{"formula": "Ca+Nb co-substituted ZrO2 with the tetragonal P42/nmc structure (cation-site fractions: 3.12% Ca, 6.25% Nb)", "case": "cell and ions relaxed to zero stress, single Zr29Nb2CaO64 SQS cell", "xc": "r2SCAN+rVV10", "mean Born effective charge of Nb [e]": 6.12, "mean Born effective charge of Zr [e]": 5.47, "mean Born effective charge of Ca [e]": 2.52, "mean Born effective charge of O [e]": -2.71}
{"formula": "monoclinic (P21/c) ZrO2 with Nb on 6.25% of cation sites and N on 3.12% of anion sites", "case": "cell and ions relaxed to zero stress, single Zr30Nb2O62N2 SQS cell", "xc": "r2SCAN+rVV10", "mean Born effective charge of Nb [e]": 6.02, "mean Born effective charge of Zr [e]": 5.34, "mean Born effective charge of O [e]": -2.67, "mean Born effective charge of N [e]": -3.25}